Computed values

[PBEsol] monoclinic ordered Ir₂Si₀.₇₅Ge₀.₂₅ (Pm, no. 6): cell volume per atom = 13.5 Å³/atom